Simulation summary

Calculations on ScHBrI [P6$_{3}$mc] with r2SCAN+rVV10 yield a volume of 21 Å³/atom.